DFT results

HSE06's gap, shifted by Allen-Heine-Cardona theory (r²SCAN) and a learned potential's expansion (of a structure that only it relaxed) gives MgSO4 (space group Cmcm) a renormalized bandgap at room temperature with phonons from r²SCAN of 6.91 eV.
HSE06's gap, shifted by Allen-Heine-Cardona theory (r²SCAN) and a learned potential's expansion (of a structure that only it relaxed) gives stannite Cu2CdSiTe4 (space group I-42m) a renormalized bandgap at room temperature with phonons from r²SCAN of 1.23 eV.